Calculated properties

RbMnO2 (P-1), neutral Rb vacancy (7-fold site), 24-atom cell, from the pure elements / HSE (remark: not the ground state) / formation energy: 2.38 eV
VRuCoPt (Pmmm), neutral Pt vacancy, 32-atom cell, from the pure elements / BEEF-vdW (remark: doubtful: it includes the strain energy of another functional's geometry) / formation energy: 2.91 eV
rhombohedral Ca3Ni8In (R3m), neutral nickel vacancy defect (site 1 of 4), 36-atom cell, μ_i = μ_i(pure element) / rMS-RPBEl (remark: doubtful: it includes the strain energy of another functional's geometry) / formation energy: 1.21 eV
hexagonal CaSb (P-62m), neutral calcium self-interstitial, supercell of 36 atoms, under antimony-rich conditions / r²SCAN+SOC (remark: doubtful: it includes the strain energy of another functional's geometry) / formation energy: 1.25 eV
tetragonal Ba3Sc2O7 (I4/mmm), neutral barium vacancy defect (12-fold site), 24-atom cell, μ_i = μ_i(pure element) / SCAN+rVV10 (remark: doubtful: it includes the strain energy of another functional's geometry) / formation energy: 10.67 eV
monoclinic Ba2Bi2S5 (C2/m), neutral sulfur vacancy defect (site 2 of 3), 36-atom cell, μ_i = μ_i(pure element) / HSE (remark: doubtful: it includes the strain energy of another functional's geometry) / formation energy: 2.45 eV
hexagonal La2PtSe (P63/mmc), neutral selenium vacancy defect, 32-atom cell, μ_i = μ_i(pure element) / HSE (remark: doubtful: it includes the strain energy of another functional's geometry) / formation energy: 4.44 eV
tetragonal Ba2Pd4AuSn3 (P-4m2), neutral tin vacancy defect (4-fold site), 40-atom cell, μ_i = μ_i(pure element) / r²SCAN (remark: doubtful) / formation energy: 1.42 eV
tetragonal Ca2Au3InAl4 (P-4m2), neutral antisite indium on the gold sublattice (5-fold site), 30-atom cell, μ_i = μ_i(pure element) / rMS-RPBEl (remark: doubtful: it includes the strain energy of another functional's geometry) / formation energy: 1.67 eV
PdAuBi6 (R-3), neutral Au-on-Pd antisite, 32-atom cell, from the pure elements / r²SCAN / formation energy: 0.58 eV
monoclinic Pb2CoTeO6 (C2/m), neutral oxygen vacancy defect (site 2 of 2), 30-atom cell, μ_i = μ_i(pure element) / HSE / formation energy: 2.10 eV
Fe2RhPd (P4/mmm), neutral Pd-on-Fe antisite, 32-atom cell, from the pure elements / SevenNet-l3i5 (machine-learned potential) / formation energy: 0.01 eV
half-Heusler yttrium palladium bismuthide (F-43m), neutral antisite yttrium on the bismuth sublattice, 24-atom cell, μ_i = μ_i(pure element) / TM / formation energy: 2.99 eV
In5Al3P7As (R3m), neutral In vacancy (site 2 of 5), 64-atom cell, from the pure elements / HSE (remark: doubtful: it includes the strain energy of another functional's geometry) / formation energy: 4.88 eV
monoclinic NaInSeTe (Cc), neutral selenium vacancy defect, 32-atom cell, μ_i = μ_i(pure element) / r²SCAN+rVV10+SOC (remark: doubtful: it includes the strain energy of another functional's geometry) / formation energy: 2.11 eV
monoclinic GaAl3As2P2 (Pm), neutral arsenic vacancy defect (next to 4 Al), 32-atom cell, μ_i = μ_i(pure element) / r²SCAN / formation energy: 4.47 eV
hexagonal Y6GaBi2 (P-62m), neutral yttrium vacancy defect (11-fold site), 27-atom cell, μ_i = μ_i(pure element) / GGA-PBEsol / formation energy: 1.86 eV
trigonal ZrTi2N3 (P-3m1), neutral titanium vacancy defect (site 3 of 3), 48-atom cell, μ_i = μ_i(pure element) / GGA-PBEsol / formation energy: 4.12 eV
In4BiTe3 (I4/mmm), neutral Te-on-Bi antisite, 32-atom cell, from the pure elements / PET-OMat-S (machine-learned potential) / formation energy: -0.71 eV
SrHfP2 (R3m), neutral Sr vacancy, 28-atom cell, from the pure elements / r²SCAN+rVV10+SOC (remark: doubtful: it includes the strain energy of another functional's geometry) / formation energy: 3.96 eV
monoclinic SrAg8Ga4 (C2/m), neutral gallium vacancy defect, 26-atom cell, μ_i = μ_i(pure element) / rev-vdW-DF2 (remark: doubtful: it includes the strain energy of another functional's geometry) / formation energy: 0.65 eV
cubic Ca3Ir4Ge4 (I-43m), neutral antisite germanium on the iridium sublattice, 33-atom cell, μ_i = μ_i(pure element) / r²SCAN / formation energy: 1.64 eV
orthorhombic La3TiAl2O9 (Cmmm), neutral lanthanum vacancy defect (site 2 of 2), 30-atom cell, μ_i = μ_i(pure element) / MACE-MPA-0 (machine-learned potential) / formation energy: 5.36 eV
Y6ScGaN8 (R-3m), neutral Li interstitial, 48-atom cell, from the pure elements / GGA-PBEsol / formation energy: 1.28 eV
rhombohedral Ti3Nb3Co7 (R3m), neutral cobalt vacancy defect (site 3 of 3), 52-atom cell, μ_i = μ_i(pure element) / r²SCAN+rVV10 (remark: doubtful: it includes the strain energy of another functional's geometry) / formation energy: 2.25 eV
orthorhombic CaLaGaSi (Amm2), neutral silicon self-interstitial, 28-atom cell, μ_i = μ_i(pure element) / GGA-PBEsol / formation energy: 1.08 eV
monoclinic NiCu5Al4 (Cm), neutral copper vacancy defect (next to 6 Al, 4 Cu and 2 Ni), 30-atom cell, μ_i = μ_i(pure element) / PET-OMAD-S (machine-learned potential) / formation energy: 0.92 eV
PtSe2Br2, neutral selenium vacancy defect in a sheet, 20-atom cell, μ_i = μ_i(pure element) / r²SCAN+rVV10 (remark: doubtful: it includes the strain energy of another functional's geometry) / formation energy: 2.22 eV
rhombohedral Au3InSnBi (R3), neutral antisite indium on the bismuth sublattice, 24-atom cell, μ_i = μ_i(pure element) / r²SCAN+D3(BJ)-ATM / formation energy: -0.34 eV
rhombohedral TiTa2NbC4 (R3m), neutral antisite titanium on the tantalum sublattice (site 2 of 2), 32-atom cell, μ_i = μ_i(pure element) / GGA-PBEsol / formation energy: -0.88 eV
orthorhombic ZrGaAl (Pnma), neutral zirconium self-interstitial, 24-atom cell, μ_i = μ_i(pure element) / HSE (remark: doubtful: it includes the strain energy of another functional's geometry) / formation energy: 6.64 eV
Sc2ZrZn (P4/mmm), neutral Zn vacancy, 32-atom cell, from the pure elements / PET-MAD-S 1.6 (machine-learned potential) / formation energy: 1.51 eV